First-principles data

Crystal; Case; Method; Remark; Result
exchange reaction Ti(CH3)Cl3(g) + Al(CH3)3(g) → Ti(CH3)2Cl2(g) + Al(CH3)2Cl(g); -; ωB97M-V//ωB97X-D3(BJ); not checked against measurements; "enthalpy of reaction at 298 K -2.1 kJ/mol; molar Gibbs energy change on reaction at 100 °C and a pressure of 1 bar -8.3 kJ/mol; molar Gibbs energy change on reaction at 200 °C and a pressure of 1 bar -10.3 kJ/mol; molar Gibbs energy change on reaction at 300 °C and a pressure of 1 bar -12.2 kJ/mol; molar Gibbs energy change on reaction at 400 °C and a pressure of 1 bar -14.3 kJ/mol"
gas-phase reaction SiMe2(OMe)2 + NH3 → SiMe2(NH2)(OMe) + MeOH; -; ωB97M-V//PBE0-D3(BJ); not checked against measurements; "reaction enthalpy at 298 K 50.7 kJ/mol; Gibbs free energy change of the reaction at 298 K and 1 bar 44 kJ/mol; Gibbs free energy change of the reaction at 500 K and 1 bar 37 kJ/mol; Gibbs free energy change of the reaction at 700 K and 1 bar 30 kJ/mol"
gas-phase reaction MoOCl4 → MoOCl3 + Cl; -; r2SCAN+rVV10//PBE0-D3(BJ); -; reaction enthalpy at 298 K 233.3 kJ/mol
the gas-phase reaction SiCl3(CH2CH2CH3) + Si(NH2)(OSiH3)3 → Si(OSiH3)3(NHSiCl2(CH2CH2CH3)) + HCl; "second reactant: a molecular model of an amino group on oxide; surface modeled: silicon oxynitride"; r2SCAN-D4//ωB97X-D3(BJ); not checked against measurements; enthalpy of reaction at 298 K 8.8 kJ/mol
gas-phase reaction Al(CH3CH(CH2)CH3)2(CH2CHCH2) → AlH(CH3CH(CH2)CH3)(CH2CHCH2) + CH3C(CH2)CH3; -; optB88-vdW//PBE0-D3(BJ); the same calculation in ωB97M-V missed its lab check; reaction enthalpy at 298 K 90.4 kJ/mol
gas-phase reaction Te(NEt2)2 + H2O → Te(NEt2)(OH) + HNEt2; -; r2SCAN-D4//PBE0-D3(BJ); not checked against measurements; reaction enthalpy at 298 K -5.8 kJ/mol
gas-phase reaction TaMe5 + NH3 → TaMe4(NH2) + CH4; -; ωB97M(2)//PBE0-D3(BJ); not checked against measurements; reaction enthalpy at 298 K -113.5 kJ/mol
gas-phase reaction WOCl4 → WOCl3 + Cl; -; ωB97M-V//PBE0-D3(BJ); -; reaction enthalpy at 298 K 269.1 kJ/mol
gas-phase reaction SiMe4 + HF → SiMe3F + CH4; -; ωB97M(2)//PBE0-D3(BJ); -; reaction enthalpy at 298 K -152.4 kJ/mol
gas-phase addition Nb((CH3)3CN)(N(CH3)2)3 + H2 → NbH((CH3)3CNH)(N(CH3)2)3; -; ωB97M-V//ωB97X-D3(BJ); not checked against measurements; "enthalpy of reaction at 298 K 28.8 kJ/mol; molar Gibbs energy change on reaction at 100 °C and a pressure of 1 bar 71.7 kJ/mol; molar Gibbs energy change on reaction at 200 °C and a pressure of 1 bar 83.7 kJ/mol; molar Gibbs energy change on reaction at 300 °C and a pressure of 1 bar 95.8 kJ/mol; molar Gibbs energy change on reaction at 400 °C and a pressure of 1 bar 107.9 kJ/mol"
gas-phase reaction WI6 + NH3 → WI5(NH2) + HI; -; r2SCAN-D4//PBE0-D3(BJ); not checked against measurements; reaction enthalpy at 298 K 9.2 kJ/mol
gas-phase reaction Cu(hfac)(cod) → Cu(cod) + hfac; cod: 1,5-cyclooctadiene, hfac: hexafluoroacetylacetonate; rev-vdW-DF2//PBE0-D3(BJ); not checked against measurements; reaction enthalpy at 298 K 492.0 kJ/mol
gas-phase reaction Al(NEtMe)3 → Al(NHMe)(NEtMe)2 + C2H4; -; r2SCAN-D4//PBE0-D3(BJ); not checked against measurements; reaction enthalpy at 298 K 81.2 kJ/mol
gas-phase reaction cyclo[C(CCH2)CHCHCHCH] → cyclo[C(CCH)CHCHCHCH] + H; -; optB88-vdW//PBE0-D3(BJ); -; reaction enthalpy at 298 K 345.6 kJ/mol
reaction of WOF4 with HI to form WOF3I and HF in the gas phase; -; ωB97M-V//ωB97X-D3(BJ); this method missed its lab check on transition metals' reaction enthalpies; "enthalpy of reaction at 298 K 44.6 kJ/mol; molar Gibbs energy change on reaction at 100 °C and a pressure of 1 bar 41.4 kJ/mol; molar Gibbs energy change on reaction at 200 °C and a pressure of 1 bar 40.6 kJ/mol; molar Gibbs energy change on reaction at 300 °C and a pressure of 1 bar 39.8 kJ/mol; molar Gibbs energy change on reaction at 400 °C and a pressure of 1 bar 39.0 kJ/mol"
gas-phase reaction Al(nBu)Cl2 → AlHCl2 + C4H8; C4H8: 1-butene; r2SCAN-D4//PBE0-D3(BJ); not checked against measurements; reaction enthalpy at 298 K 132.3 kJ/mol